Simulation summary

Crystal & System & Method & Remark & Longitudinal surface stress along the 5.21 Å edge of the surface cell (negative if compressive) [N/m] & Surface stress in the in-plane direction orthogonal to the 5.21 Å edge of the surface cell (positive values tensile) [N/m] & Unsigned shear surface stress along the cell's 5.21 Å side [N/m] \\
\hline
isolated slab with 8 metal-atom layers built from bulk P21/c Hf0.5Zr0.5O2 in the (-101) orientation & cations ordered in alternating Hf and Zr planes, 2 H2O per surface, in-plane cell area 35 Å² & r²SCAN+rVV10 & not checked against measurements & 0.49 & 1.30 & 0.01 \\
a free-standing (001) film of 4 cation layers cut from antipolar orthorhombic (Pbca) HfO2 & indexed on a 10.0 × 5.2 × 5.0 Å cell, bare & r²SCAN+rVV10 & not checked against measurements & -1.96 & 1.53 & 0.00 \\